r²SCAN gives an O atom (bonded to 2 In and 2 Zn at 2.03 to 2.16 Å) in amorphous InGaZnO4 of low density (5.24 g/cm³) (defect-free, quenched sample 2) (remark: such values missed their lab check; a learned potential made the glass; the sign means little, as η is near 1) a nuclear quadrupole coupling constant C_Q of ¹⁷O of 2.23 MHz and an electric field gradient asymmetry parameter of 0.92.